interstitial H near the interface of amorphous Al2O3 on amorphous InGaZnO4, 4.5 Å into the amorphous InGaZnO4 from interface 1, bonded to 1 O at charge +1, bonded to 1 Ga at charge -1, Fermi level at the VBM of amorphous InGaZnO4, against H2 molecules / HSE06 (remark: one site in one model; the H stays a proton, with its electrons on the stack's own atoms; not checked against measurements) / ΔEf, charge state 0: 0.97 eV
O adatom on Mo(110) precovered with 6.2 Br atoms per nm², cell cross-section 1.12 nm^2 / optB88-vdW//rev-vdW-DF2 (remark: the same calculation in rev-vdW-DF2 missed its lab check on clean surfaces) / formation energy relative to H2O(g) and H2(g): -1.67 eV / ΔE_ads relative to the clean surface (positive = weaker adsorption): 0.24 eV
MoC [P-6m2], neutral Mo vacancy, rich limits set by the pure elements or spontaneous vacancies, ignoring other compounds / r²SCAN (remark: not checked against measurements) / defect formation energy (Mo-rich): 5.99 eV / defect formation energy (C-rich): 5.56 eV
adsorbed CCHCHCHCCCH2CO on Rh(211) / RPBE//rev-vdW-DF2 (remark: the same calculation in rev-vdW-DF2 missed its lab check) / energy of formation from CH4(g), H2O(g) and H2(g): 10.78 eV
COOH on Ru(0001) precovered with 1.3 ethylbenzene molecules per nm², 1.59 nm² cell, PhEt: ethylbenzene / optB88-vdW//rev-vdW-DF2 (remark: the same calculation in rev-vdW-DF2 missed its lab check on clean surfaces) / energy of formation from H2O(g), CH4(g) and H2(g): 0.67 eV
oxygen interstitial defect in amorphous In-Ga-Zn oxide of metal composition In:Ga:Zn = 2:3:1, peroxide dumbbell when relaxed at charge 0, O–Ga 1.97 Å and O–In 2.33/2.58 Å at one end, O–In 2.29/2.43 Å at the other, εF at CBM, vs. ½O2 / HSE06 (relaxed in HSE06) (remark: a learned potential made the glass; not checked against measurements, and a related check on crystals missed; one site in one model) / ΔEf (charge 0): 0.99 eV / ΔEf (charge -1): 0.02 eV / ΔEf (charge -2): -1.55 eV
cyclo[CH(SiI2)CHCHCHCH] adsorbed on Si-terminated ZrSi2(021) (axes c < a < b) / r²SCAN+rVV10//rev-vdW-DF2 (remark: the same calculation in rev-vdW-DF2 missed its lab check; some starts fell apart, so it may be short-lived) / reaction energy of formation from gaseous HI, SiH4, CH4 and H2: 3.60 eV
SiCl2OC(CH3)(CHC(CH3)(O)) adsorbed on Ni/Si-terminated NiSi(010) (axes b < a < c) / rev-vdW-DF2 (remark: this method missed its lab check) / formation energy relative to CH4(g), H2O(g), SiH4(g), HCl(g) and H2(g): 0.37 eV
Ti(CH3CH(CH3)O)3 adsorbed on N/Ti-terminated TiN(100) / r²SCAN+rVV10//rev-vdW-DF2 (remark: the same calculation in rev-vdW-DF2 missed its lab check) / ΔE_form (ref. Ti(s), CH4(g), H2O(g), H2(g)): 1.08 eV
interstitial O atom in the vicinity of the a-SiO2/a-InGaZnO4 interface, 3.0 Å into the amorphous InGaZnO4 from interface 2, bonded to 1 In + 1 O at charge +1, bonded to 3 In at charge -2, Fermi level at the VBM of amorphous InGaZnO4, against O2 molecules / HISS (remark: one site in one model; includes a wider rearrangement of the stack; not checked against measurements) / ΔEf, charge state +1: -1.54 eV / ΔEf, charge state 0: 0.47 eV
CH2CHCHC adsorbed on Si-terminated tetragonal WSi2(112) / RPBE//rev-vdW-DF2 (remark: the same calculation in rev-vdW-DF2 missed its lab check; the surface itself rearranges) / formation energy relative to CH4(g) and H2(g): 4.58 eV
adsorbed BC on Ir(211) / rev-vdW-DF2 (remark: this method missed its lab check) / energy of formation from BH3(g), CH4(g) and H2(g): -0.65 eV
F on O's site in amorphous In-Zn oxide (In:Zn = 1:3), at an O site originally bonded to Zn at 1.93 Å, Zn at 1.96 Å, In at 2.17 Å, Zn at 2.19 Å, Fermi level at the conduction band minimum, against ½F2 and ½O2 / HISS (remark: a learned potential made the glass; not checked against measurements; one site in one model) / ΔEf (charge +1): -0.81 eV / ΔEf (charge -1): 0.55 eV
O interstitial in amorphous In-Ga-O (In:Ga = 3:1), EF = E_CBM, μ_O = ½E(O2), peroxide site, bond lengths at q = 0: O(1)–Ga 1.95 Å, O(1)–In 2.22 Å, O(2)–Ga 1.93 Å, O(2)–In 2.33 Å / HISS (remark: a learned potential made the glass; not checked against measurements, and a related check on crystals missed; a single hole may be bound too weakly; one site in one model) / ΔEf (charge -1): 0.65 eV
Al(CH3CH(CH2)CH3)(iPr-amd) adsorbed on Al-terminated θ-CuAl2(001), iPr-amd: N,N'-diisopropylacetamidinate / r²SCAN+rVV10//rev-vdW-DF2 (remark: the same calculation in rev-vdW-DF2 missed its lab check) / ΔE_form (ref. Al(s), CH4(g), NH3(g), H2(g)): 8.11 eV
Cl on O's site in amorphous In2O3, at an O site originally bonded to In at 2.12 Å, In at 2.15 Å, In at 2.17 Å, In at 2.47 Å, Fermi level at the conduction band minimum, against ½Cl2 and ½O2 / r²SCAN (remark: a learned potential made the glass; not checked against measurements; one site in one model) / ΔEf (charge +1): 0.82 eV
CH2 on Al-terminated γ-TiAl(110) / rev-vdW-DF2 (remark: this method missed its lab check) / formation energy relative to CH4(g) and H2(g): 0.49 eV
adsorbed CHCHC(CHC)CHCH on Co(0001) / r²SCAN+rVV10//rev-vdW-DF2 (remark: the same calculation in rev-vdW-DF2 missed its lab check; its magnetic state may differ from rev-vdW-DF2's) / formation energy relative to CH4(g) and H2(g): 8.53 eV
N_O defect in a-In-Ga-Zn-O with a cation ratio of In:Ga:Zn = 1:1:2, O site originally coordinated by Zn (1.97 Å) and three In (2.12, 2.17, 2.30 Å), EF at the CBM, referenced to ½N2 and ½O2 / r²SCAN (remark: a learned potential made the glass; not checked against measurements, and a related check on crystals missed; a single hole may be bound too weakly; one site in one model) / ΔEf (charge 0): 4.65 eV
fluorine incorporated in place of oxygen in the amorphous Ga2O3 network, O site with O–Ga bonds of 1.86, 1.89 and 1.96 Å before defect formation, εF at the CBM, μ = ½E(F2) and ½E(O2) / r²SCAN (remark: a learned potential made the glass; not checked against measurements; one site in one model) / ΔEf (charge +1): 0.09 eV
defect of charge +2 consisting of holes self-trapped as a peroxide in an amorphous oxide of indium, gallium and zinc in the atomic ratio 3:1:1, on atoms within a few Å of an O site at the top of the valence band, originally bonded to Zn at 1.87 Å, Ga at 1.92 Å, In at 2.03 Å, Fermi level at the conduction band minimum, against the perfect film / HSE06 (remark: a learned potential made the glass; not checked against measurements, and a related check on crystals missed; one site in one model) / ΔEf (charge +2): 2.13 eV
AlH(N(CH3)3) on Al3Sc(111) terminated by both Al and Sc / r²SCAN+rVV10//rev-vdW-DF2 (remark: the same calculation in rev-vdW-DF2 missed its lab check) / ΔE_form (ref. Al(s), CH4(g), NH3(g), H2(g)): 1.69 eV
chlorine interstitial defect in amorphous In-Ga-Zn oxide of metal composition In:Ga:Zn = 2:2:1, at a site where it is a chloride anion at net charge -1, Cl bound to In neighbors at 2.59 and 2.74 Å, electron chemical potential at the CBM, μ_Cl = ½μ(Cl2) / r²SCAN (remark: a learned potential made the glass; not checked against measurements; one site in one model) / ΔEf (charge -1): -1.49 eV
atomic H adsorbed on Si-terminated C54-TiSi2(111) precovered with 18.4 Si per nm², 1.36 nm² cell / r²SCAN+rVV10//rev-vdW-DF2 (remark: the same calculation in rev-vdW-DF2 missed its lab check on clean surfaces; the surface itself rearranges; the layer rearranges into a lower form than its reference; an adsorbed state may be short-lived; the layer is metastable) / E_form (ref. H2(g)): -0.94 eV / ΔE_ads relative to the clean surface (positive = weaker adsorption): -0.63 eV
molecular O2 at an interstitial site in a-Ga-Zn-O (Ga:Zn atomic ratio 1:5), relative to gas-phase O2 with the Fermi level at the bottom of the conduction band, in the configuration beside a void that for defect charge 0 is triplet O2, one oxygen atom bonded to zinc at 2.40 Å and the other to no metal / HISS (remark: a learned potential made the glass; not checked against measurements, and a related check on crystals missed; without dispersion; one site in one model) / ΔEf (charge 0): 0.86 eV / ΔEf (charge -1): -0.74 eV / ΔEf (charge -2): -1.92 eV
cyclic fragment cyclo[CH(SiCl2)CHCHCHCH] on the Si-terminated PtSi(011) slab (cell axes b < a < c) / r²SCAN+rVV10//rev-vdW-DF2 (remark: the same calculation in rev-vdW-DF2 missed its lab check) / reaction energy of formation from gaseous HCl, SiH4, CH4 and H2: 2.19 eV
Co(CH3NC(CH3)NCH2) adsorbed at the Co/Si-terminated (100) face of CoSi / rev-vdW-DF2 (remark: this method missed its lab check) / ΔE_form (ref. Co(s), CH4(g), NH3(g), H2(g)): 3.93 eV
SiN(CH3)2 adsorbed on the Si-terminated Mo5Si3(110) surface / optB88-vdW//rev-vdW-DF2 (remark: the same calculation in rev-vdW-DF2 missed its lab check) / reaction energy of formation from gaseous CH4, NH3, SiH4 and H2: 0.50 eV
V_O defect in amorphous InGaZnO4 generated with a cooling rate of 3 K/ps, average over sites, Fermi energy at the conduction band bottom, with respect to ½O2 / HISS (remark: a learned potential made the glass; not checked against measurements; some of its traps are shallow in r2SCAN, and may ionise in a larger cell) / ΔEf (charge 0): 3.94 eV
N on O's site in amorphous In-Zn oxide (In:Zn = 1:1), mean over sites, Fermi level at the conduction band minimum, against ½N2 and ½O2 / r²SCAN (remark: a learned potential made the glass; not checked against measurements, and a related check on crystals missed) / ΔEf (charge +1): 5.04 eV / ΔEf (charge -1): 4.43 eV
COH adsorbed on Al-terminated Al3Ti(110) / rev-vdW-DF2 (remark: this method missed its lab check) / energy of formation from CH4(g), H2O(g) and H2(g): 2.12 eV
SiN(C(CH3)(NCH(CH3)2))(CH(CH3)2)* on NiSi2(111) (Si termination) / RPBE//rev-vdW-DF2 (remark: the same calculation in rev-vdW-DF2 missed its lab check) / reaction energy of formation from gaseous CH4, NH3, SiH4 and H2: 8.76 eV